Computed values

orthorhombic CsTaTeO$_6$ in Imma
functional: HSE06 hybrid DFT
calculated smallest valence-to-conduction band separation at the same k-point: 4.57 eV

tetragonal ZrTaN(001) slab in P4/nmm, sites: 1
functional: RPA, on RPBE's structures
adsorption energy of CO in the random phase approximation: -0.44 eV

orthorhombic Sc$_3$WRe$_5$(101) slab in Imma
functional: r2SCAN meta-GGA
E$_{vac}$ − E$_F$: 2.97 eV

SrCu2ZnSe3 in Pnma, (111) surface
functional: r2SCAN meta-GGA
surface energy: 0.42 J/m2

monoclinic potassium metaniobate in P2$_1$/c
functional: GGA-PBEsol
remark: with most of the surface rearranged
average surface energy γ$_{avg}$ of the Wulff particle: 0.36 J/m2
percentage of total facet area from the dominant form in the equilibrium morphology: 43 %
flatness of the equilibrium crystal habit: 1.08
particle elongation (Gibbs–Wulff construction): 1.85
sphericity of the Wulff shape: 0.85
energy of formation of a 5 nm nanocrystal: -2.514 eV per atom

tetragonal Zr$_5$Te$_4$ in I4/m
functional: r2SCAN meta-GGA
area fraction of {001} facets in the Wulff shape: 2 %

monoclinic PZT 75/25 in Pm
functional: r2SCAN meta-GGA
atomic volume: 14.2 A^3/atom

orthorhombic LiIrPd$_3$Zn$_3$ in Cmme
functional: r2SCAN meta-GGA
incompressibility: 153 GPa

trigonal MgCdZnAs$_2$ in P3m1
functional: r2SCAN meta-GGA
calculated smallest valence-to-conduction band separation at the same k-point: 0.71 eV

triclinic SnGe$_5$ in P$\bar{1}$
functional: r2SCAN+rVV10
heat of formation: 0.02 eV per atom

trigonal Be$_6$BN$_4$ in P$\bar{3}$m1
functional: r2SCAN meta-GGA
elastic shear modulus: 108 GPa
E: 278 GPa

monoclinic Cu$_2$NiAlS$_4$ in Pc
functional: r2SCAN meta-GGA
mass density: 3.96 g/cm³
E$_{compound}$ − E$_{competing}$ phases: 42 meV/atom
cohesive energy (E$_{coh}$): 4.12 eV per atom